Computed values

According to r2SCAN with spin–orbit coupling, Zn3(BO3)(PO4) (space group Cm) has a valence spin splitting of 0.00 meV and a conduction spin splitting of 0.00 meV.
According to r2SCAN+rVV10, CsPuP2S7 (space group P2_1/c, no. 14) has an electron density of states mass of 12 m_e, an effective density of conduction states at 300 K of 1e+21 per cm³, a distance to the next conduction band of its spin of 0.00 eV, a distance to the conduction bottom of the other spin of 1.03 eV, a hole density of states mass of 11 m_e and an effective density of valence states at 300 K of 8.7e+20 per cm³.